First-principles data

Ti3Ir2In3 (P-62m), Sc substituting for Ti, 1 in 9 / r²SCAN / ΔE_sub -0.41 eV
Zr3NbN4 (R-3m), Ta substituting for Nb, 1 in 4 / PET-MAD-S 1.6 (machine-learned potential) / ΔE_sub 0.16 eV
roquesite (CuInS₂), substitutional Ta impurity at the In site, 1/8 substitution / AM05 (remark: doubtful: it includes the strain energy of another functional's geometry) / ΔE_sub 1.26 eV
Mg₁₅Sc (P-6m2), substitutional Li impurity at the Mg site (site 3 of 5), 1/45 substitution / r²SCAN / ΔE_sub 0.08 eV
YPd₆Sb (P4/mmm), substitutional Pb impurity at the Sb site, 1/4 substitution / GGA-PBEsol / ΔE_sub 0.36 eV
Ca2PtPd3Si4 (C222), Al substituting for Si (site 3 of 3), 1 in 12 / PET-OMAD-S (machine-learned potential) / ΔE_sub 0.19 eV
Ta₄SiSe₈ (F-43m), substitutional As impurity at the Si site, 1/4 substitution / vdW-DF3-opt2 (remark: doubtful: it includes the strain energy of another functional's geometry) / ΔE_sub 0.09 eV
HfFeRhIn (F-43m), substitutional Al impurity at the In site, 1/8 substitution / r²SCAN / ΔE_sub -1.08 eV
Ca₃Zn₂Ga₉ (C2/m), substitutional Zr impurity at the Ca site (12-fold site), 1/6 substitution / r²SCAN / ΔE_sub 0.70 eV
rutile-type RuO₂, substitutional Pd impurity at the Ru site, 1/8 substitution / vdW-DF2 (remark: doubtful: it includes the strain energy of another functional's geometry) / ΔE_sub 2.01 eV
Ta6NbN7 (Pm), Ti substituting for Ta (site 2 of 3), 1 in 12 / HSE / ΔE_sub -0.34 eV
Ti2SiMoC4 (P3m1), N substituting for C (next to 1 Si and 3 Ti), 1 in 16 / r²SCAN / ΔE_sub -2.65 eV
Cd₂ZnSe₃ (Imm2), substitutional As impurity at the Se site (next to 2 Cd and 2 Zn), 1/15 substitution / r²SCAN / ΔE_sub 2.22 eV
Nb5Si3 (Fmmm), Y substituting for Nb (site 3 of 3), 1 in 20 / GGA-PBEsol / ΔE_sub 0.75 eV
Nb₂VAu₂ (I4/mmm), substitutional Mo impurity at the vanadium site, 1/5 substitution / PET-OMat-S (machine-learned potential) / ΔE_sub -0.14 eV
InCoSb (F-43m), Ni substituting for Co, 1 in 8 / PET-OMat-S (machine-learned potential) / ΔE_sub -0.47 eV
orthorhombic perovskite YGaO₃, substitutional Ge impurity at the O site (4-fold site), 1/24 substitution / r2SCAN+D3(BJ) / ΔE_sub 10.34 eV
Sc₂AsSb (P6₃/mmc), substitutional Bi impurity at the Sb site, 1/8 substitution / BEEF-vdW (remark: doubtful: it includes the strain energy of another functional's geometry) / ΔE_sub 0.60 eV
Zr6IrSn2 (P-62m), In substituting for Sn, 1 in 6 / MACE-MPA-0 (machine-learned potential) / ΔE_sub 0.77 eV
tetragonal scheelite BiVO₄, substitutional Pt impurity at the vanadium site, 1/4 substitution / HSE (remark: doubtful: it includes the strain energy of another functional's geometry) / ΔE_sub 11.08 eV
Ga4PSb3 (R3m), Sn substituting for Ga (site 1 of 4), 1 in 16 / GGA-PBEsol / ΔE_sub 0.87 eV
TiCr2 (Fd-3m), Si substituting for Cr, 1 in 16 / r²SCAN / ΔE_sub -1.55 eV
kesterite-type Cu₂ZnGeS₄, substitutional Be impurity at the Zn site, 1/4 substitution / HSE (remark: doubtful: it includes the strain energy of another functional's geometry) / ΔE_sub -0.32 eV
HfTaNb2C4 (R3m), O substituting for C (next to 3 Hf and 3 Nb), 1 in 16 / r²SCAN / ΔE_sub -3.18 eV
ZrSeTe, substitutional As impurity at the Se site in a sheet, 1/12 substitution / HSE (remark: doubtful: it includes the strain energy of another functional's geometry) / ΔE_sub 1.54 eV
Sr₂Ru₂As₂N (C2/m), substitutional Ge impurity at the As site, 1/8 substitution / r²SCAN / ΔE_sub 0.55 eV
Ta₃Mo₂ (I4/mmm), substitutional Pb impurity at the Mo site, 1/10 substitution / OFR2 (remark: doubtful: it includes the strain energy of another functional's geometry) / ΔE_sub 1.67 eV
beta-Sr₂SiO₄ (P2₁/c), substitutional Ag impurity at the Si site, 1/4 substitution / HSE (remark: doubtful) / ΔE_sub 13.33 eV
InNbO4 (P2/c), Mo substituting for Nb, 1 in 4 / BLYP (remark: doubtful: it includes the strain energy of another functional's geometry) / ΔE_sub 3.15 eV
Ni3Sn2 (C2/m), As substituting for Sn (6-fold site), 1 in 12 / PET-OMAD-S (machine-learned potential) / ΔE_sub 0.26 eV
Co₃GaAl₂ (P4/mmm), substitutional Cu impurity at the Ga site, 1/4 substitution / r2SCAN+rVV10 (remark: doubtful: it includes the strain energy of another functional's geometry) / ΔE_sub 0.91 eV
palmierite-type Ba₃V₂O₈, substitutional Ge impurity at the vanadium site, 1/8 substitution / MS-PBEl (remark: doubtful: it includes the strain energy of another functional's geometry) / ΔE_sub 5.30 eV